{"formula": "RhSc₂O₅", "sg": "P2/c, monoclinic", "xc": "r2SCAN meta-GGA", "magnetic moment per atom [μB/atom]": 0.00}